Simulation summary

We ran r2SCAN on Al2 Co1 Cu1 [Fm-3m, No. 225] and found that its maximum local moment m_max is 0.93 μ_B, its magnetization is 0.00 T, its magnitude of the spin polarisation of the Fermi-level density of states is 0.00 % and its energy gain of the FM state over the most stable alternative spin configuration is -42 meV per magnetic atom.
When Ir6 Mn1 W1 [P-6m2, No. 187] is calculated with r2SCAN, the maximum local moment m_max is 3.55 μ_B, the magnetization is 0.00 T, the magnitude of the spin polarisation of the Fermi-level density of states is 0.00 % and the energy gain of the FM state over the most stable alternative spin configuration is -118 meV per magnetic atom.
When Ge1 Mn1 Sb2 [I-42d, No. 122] is calculated with HSE06+D3 (remark: the magnetic order is undecided), the maximum local moment m_max is 4.38 μ_B and the magnetization is 0.00 T.
We ran r2SCAN+rVV10 on In14 Nb1 Te14 [P-1, No. 2] (remark: the magnetic order is undecided) and found that its maximum local moment m_max is 1.84 μ_B, its magnetization is 0.04 T and its energy gain of the FM state over the most stable alternative spin configuration is 0.0 meV per magnetic atom.
When Al1 Ca2 Mn1 O5 [Ima2, No. 46] is calculated with r2SCAN+U, the maximum local moment m_max is 3.37 μ_B, the magnetization is 0.43 T, the magnitude of the spin polarisation of the Fermi-level density of states is 100 % and the energy gain of the FM state over the most stable alternative spin configuration is 5 meV per magnetic atom.
We ran r2SCAN on manganosite (MnO) and found that its maximum local moment m_max is 4.17 μ_B, its magnetization is 0.00 T and its energy gain of the FM state over the most stable alternative spin configuration is -116 meV per magnetic atom. When MnO (Fm-3m) is measured, the ordered moment is 4.7 μB (rock-salt, for Mn).
When In1 Mn1 O8 P2 [C2/m, No. 12] is calculated with r2SCAN+U, the maximum local moment m_max is 3.30 μ_B, the magnetization is 0.00 T and the energy gain of the FM state over the most stable alternative spin configuration is -2 meV per magnetic atom.
When Rh [P4132, No. 213] is calculated with r2SCAN (remark: the magnetic order is undecided), the maximum local moment m_max is 0.35 μ_B, the magnetization is 0.24 T, the magnitude of the spin polarisation of the Fermi-level density of states is 22 % and the energy gain of the FM state over the most stable alternative spin configuration is 1 meV per magnetic atom.